| Crystal | Theory | Remark | Allen-Feldman thermal conductivity at 300 K [W/(m K)] | Thermal diffusivity at 300 K [mm²/s] |
|---|---|---|---|---|
| Ge-Se-Sb glass (33 at.% Se and 18 at.% Sb, balance Ge) | r²SCAN+rVV10 | a learned potential made the glass; this method failed its lab check; its conductivities tend to be low | 0.204 | 0.139 |
| amorphous Sb8As6Te86 | r²SCAN+rVV10 | a learned potential made the glass; this method failed its lab check; its conductivities tend to be low | 0.145 | 0.128 |